compound	system	theory	d(Si–H) of the new bond in the product [Å]
Si(110), with one F on each top Si atom	etch step (*Si)(*SiF)SiF2 + H(g) → (*Si)SiHF2 + *SiF• (H• breaking the Si-Si chain bond; once the site has reacted with 1 F2), 1.25 nm² cell	r²SCAN+rVV10	1.47